DFT results

We ran r²SCAN on Ga16Rh7Hf6 in Fm-3m, No. 225 and found that its ε2^inter(3 eV) is 15 and its ε2^inter(5 eV) is 12.
We ran HSE06 on BeN2H6Cl2 in P21/c, No. 14 and found that its calculated Eg is 6.87 eV.